Calculated properties

Task: estimate the r2SCAN result for La4Bi2MgO4 (I4/mmm, tetragonal).
Answer: shear modulus 39 GPa and modulus of elasticity 101 GPa

Q: What does r²SCAN+rVV10 give for TaN2H2 (R3m, rhombohedral)?
A: The shear modulus is 63 GPa and the modulus of elasticity is 152 GPa.